Simulation summary

Crystal & Symmetry & System & Functional & Mean electron effective mass [m_e] & experiment \\
\hline
In2Ga2Al3P7 & I-4m2 & -3% axial strain in the [001] direction & DFT-LDA & 0.33 & - \\
YScGaN3 & Imm2 & using the YScAlN3 cell parameters & AM05 & 0.33 & - \\
SrSnO2 & P4mm & - & DFT-LDA & 0.36 & - \\
PbCdSe2 & P3m1 & - & vdW-DF-cx & 0.34 & - \\
GaBN2 & P3m1 & - & r²SCAN+rVV10 & 0.38 & - \\
emplectite CuBiS2 & - & - & GGA-PBE & 0.44 & - \\
B-Nb2O5 & C2/c & -1% axial strain in the [010] direction & GGA-PBEsol & 1.13 & unstrained Nb2O5 (phase not stated): electron mass 3 m_e (density-of-states) \\
GaAlN2 & P3m1 & - & vdW-DF2 & 0.25 & - \\
Sc2InAl2N5 & Immm & under uniaxial strain of +3% in the [100] direction, other dimensions fixed & r²SCAN & 0.71 & - \\
Sc2InAlN4 & P2/m & +2.25% axial strain in the [001] direction & DFT-LDA & 0.51 & - \\
Ge4P2BrCl & - & atomically thin sheet, uniaxially strained in-plane by +6%, normal to a shortest lattice vector, remaining dimensions unchanged & GGA-PBEsol & 0.46 & - \\
CdZn3STe3 & Pmm2 & - & GGA-PBEsol & 0.07 & - \\
Cs2CdF2Cl2 & P4/mmm & - & r²SCAN+D3(BJ) & 0.48 & - \\
Al2Ga2SiO8 & C2/m & - & GGA-PBE & 0.37 & - \\
WMo3O12 & Pm & applied [010]–[100] shear of +2.25% & rev-vdW-DF2 & 0.88 & - \\
WSSe & P-6m2 & -1% biaxial strain in the (0001) plane & DFT-LDA & 0.42 & - \\